According to r2SCAN, orthorhombic Ti4MoRh11 (No. 40) (far pair) has a density of states within about 0.4 eV of the Fermi level of 0.803 states/eV per atom and an interaction energy of the pair (negative for attraction) of 0.242 eV.
At the PBEsol level, tetragonal Sr2Au3ZnGa4 (No. 115) shows a density of states within about 0.4 eV of the Fermi level of 0.451 states/eV per atom.
At the HSE06 level, trigonal Mg3Y3AgZn2 (No. 157) shows a density of states within about 0.4 eV of the Fermi level of 0.635 states/eV per atom.
According to r2SCAN, tetragonal PtNi3Al4 (No. 139) has a density of states within about 0.4 eV of the Fermi level of 0.425 states/eV per atom.
At the PBEsol level, substitutional germanium on the indium site (GeIn) in orthorhombic Pd3Cu3In2 (No. 47) (1 in 8) shows a density of states within about 0.4 eV of the Fermi level of 0.335 states/eV per atom.
At the r2SCAN level, the neutral carbon vacancy (VC) in hexagonal Sc4SnC2Se (No. 187) (32-atom cell) shows a density of states within about 0.4 eV of the Fermi level of 0.340 states/eV per atom.
At the N12 level, HfZrGe2 (Pmc21) shows a density of states within about 0.4 eV of the Fermi level of 0.314 states/eV per atom.
At the PBEsol level, substitutional zinc on the nickel site (ZnNi) in rhombohedral MgNi2In4 (No. 166) (1 in 8) shows a density of states within about 0.4 eV of the Fermi level of 0.450 states/eV per atom.
According to PBEsol, orthorhombic Nb13Rh3 (No. 38) has a density of states within about 0.4 eV of the Fermi level of 0.824 states/eV per atom.
According to r2SCAN-L, the neutral sulfur vacancy (VS) in trigonal HfZrCS (No. 164) (32-atom cell) has a density of states within about 0.4 eV of the Fermi level of 0.272 states/eV per atom.
According to r2SCAN, the neutral scandium vacancy (VSc) in cubic Sc2IrAg (No. 225) (32-atom cell) has a density of states within about 0.4 eV of the Fermi level of 0.575 states/eV per atom.
According to LDA, a neutral O interstitial in HfZrGa2 (C2) (32-atom cell) has a density of states within about 0.4 eV of the Fermi level of 0.520 states/eV per atom.
At the HISS level, tetragonal Y2Pt2Pd4B (No. 139) shows a density of states within about 0.4 eV of the Fermi level of 0.284 states/eV per atom.
At the HSE06 level, Au substituting for Cu in LaYCu2 (Fm-3m) (1 in 16) shows a density of states within about 0.4 eV of the Fermi level of 0.643 states/eV per atom.
According to r2SCAN+SOC, a neutral rhodium antisite on the aluminum site (RhAl) (site 2 of 3) in tetragonal MgRh4Al3 (No. 123) (32-atom cell) has a density of states within about 0.4 eV of the Fermi level of 0.318 states/eV per atom.
According to r2SCAN, substitutional magnesium on the hafnium site (MgHf) in hexagonal dihafnium sulfide (No. 194) (1 in 16) has a density of states within about 0.4 eV of the Fermi level of 0.300 states/eV per atom.